Simulation summary

| Compound | System | Functional | Remark | s-like net spin within the atom's PAW radius [electrons] | Atomic p spin population (PAW sphere) [electrons] | d contribution to the atomic spin moment inside the PAW sphere [electrons] |
|---|---|---|---|---|---|---|
| a-InGaZnO$_{4}$ at a low density of 4.75 g/cm³ | In atom (neighbours O at 2.10, 2.11, 2.15, 2.19 and 2.22 Å; nearest metal Ga at 3.01 Å; 7.28 Å from the defect) at an O vacancy holding one H (charge 0; as H on metal; the missing O was bonded to 1 Ga and 3 Zn; nearest metals Ga at 1.6 Å, Zn at 1.8 Å, Zn at 2.2 Å, Zn at 3.7 Å and Zn at 3.8 Å) | LAK on r²SCAN geometries | a learned potential made the glass; this form is never the stable one in HSE06 | 0.003 | 0.002 | 0.000 |